First-principles data

[LDA] perovskite CaTiO3 with 1 Na for Ca and 1 Nb for Ti in 8 formula units, one quasi-random cell, stress-free, space group P1, pseudocubic axes a ≤ b ≤ c (remark: the same calculation in PBEsol on the r2SCAN+rVV10 structure missed its lab check): optical dielectric constant along the a axis = 6.22, electronic dielectric constant ε_∞ along b = 6.16, ε_∞ (E ∥ c) = 6.17
[rev-vdW-DF2] the reaction SiI3CH2CHCH2* → CH2CHCH2* + SiI3* on Co/Si-terminated CoSi2(110): TS C···Si distance (bond cleavage) = 2.59 Å, transition-state imaginary-mode wavenumber with immobile slab atoms, sign dropped = 297 cm⁻¹, transition-state net Bader charge of the adsorbate = -1.34 e, zero-point energy contribution to the forward activation barrier = -0.08 eV
[HSE06] diamond cubic silicon, Te–F complex (Te_Si–F_i), charge 0, spin 1/2, about C3v symmetry, nucleus: Si with 4 Si at 2.35 to 2.36 Å, 3.68 Å from the atom with the most spin, mean of 6 alike (remark: the cell is far too small for this state; sensitive to the k-mesh; the isotropic part lacks core polarization): ²⁹Si principal hyperfine coupling constant (smallest in magnitude) = -11.9 MHz, middle principal silicon-29 HFC value by magnitude = -12.6 MHz, silicon-29 hyperfine interaction along the principal axis of strongest coupling = -14.0 MHz
[transition-state theory on r²SCAN+rVV10 with PBEsol's prefactor] lone Pd adatom on stepped Hf(0001) at the B step (triangular microfacet) (remark: this method missed its lab check on barriers; the slab's magnetism may be an artefact; only a scale, as the barrier is under 3 kT): periphery-diffusion hopping rate per path along the foot of the step at 400 °C = 7.3e+10 s⁻¹